DFT results

AsLaRu2Si [I4mm, #107]; HISS+SOC; density of states within about 0.2 eV of the Fermi level 0.310 states/eV per atom